Simulation summary

A 2D form of 2H-lead diiodide [P$\bar{3}$m1] (1-layer slab) was studied in PBE+D3(BJ) (remark: without LO-TO splitting), where its top optical phonon equals 124 cm⁻¹.
Within PBE+D3(BJ), Zn$_2$PBr [R3m] (remark: without LO-TO splitting) is found to have a top optical phonon of 353 cm⁻¹.
Fe$_2$PtNi [Pmmm] was studied in EAM (force field) (remark: without LO-TO splitting), where its top optical phonon equals 280 cm⁻¹.
Within PET-OMat-S (machine-learned potential), beta-Sn3N4 [P63/m] (remark: without LO-TO splitting) is found to have a top optical phonon of 734 cm⁻¹.
InAl$_2$P$_2$As [P3m1] was studied in PET-OMat-S (machine-learned potential) (remark: without LO-TO splitting), where its top optical phonon equals 409 cm⁻¹.
HfNb$_2$TiC$_4$ [C2/m] was studied in SevenNet-l3i5 (machine-learned potential) (remark: without LO-TO splitting), where its top optical phonon equals 709 cm⁻¹.
In$_5$PAs$_4$ [R3m] was studied in PET-MAD-S 1.6 (machine-learned potential) (remark: without LO-TO splitting), where its top optical phonon equals 312 cm⁻¹.
BeVMn [Ama2] was studied in MACE-MPA-0 (machine-learned potential) (remark: without LO-TO splitting), where its top optical phonon equals 610 cm⁻¹.
A 2D form of platinum(IV) sulfide (PtS$_2$) [P$\bar{3}$m1] (1-layer slab) was studied in PBE+D3(BJ) (remark: without LO-TO splitting), where its top optical phonon equals 330 cm⁻¹.
scandium orthoaluminate (ScAlO$_3$) [R3c] was studied in MACE-MPA-0 (machine-learned potential) (remark: without LO-TO splitting), where its top optical phonon equals 694 cm⁻¹.
Within PBEsol, RuCoCu$_2$ [P3m1] (remark: without LO-TO splitting) is found to have a top optical phonon of 294 cm⁻¹.
Hf$_4$AgCu [C2/m] was studied in PET-MAD-S 1.6 (machine-learned potential) (remark: without LO-TO splitting), where its top optical phonon equals 170 cm⁻¹.